Computed values

[r2SCAN ΔSCF on r2SCAN+rVV10 geometries] hydroxylated (001) face of monoclinic-phase HfO2 bearing 7.6 bridging OH groups per square nanometer, F atom (bonded to Hf of the surface) of reacted F2 (split into 2 × F (on Hf)), coverage 0.95 × 10¹⁴ cm⁻² (remark: its lab check passed, but had no case like this; other products may be lower): E_B(F 1s) (adsorbate-free surface E_vac = 0, calibrated to one experimental line) = 688.57 eV